Hf6Ir5Rh (P-1), neutral Ir vacancy (next to 7 Hf and 4 Ir), 24-atom cell / r2SCAN / density of states within about 0.4 eV of the Fermi energy: 0.460 states/eV per atom
PtNiCu3 (C2), Pd substituting for Ni, 1 in 7 / PBEsol / density of states within about 0.4 eV of the Fermi energy: 0.913 states/eV per atom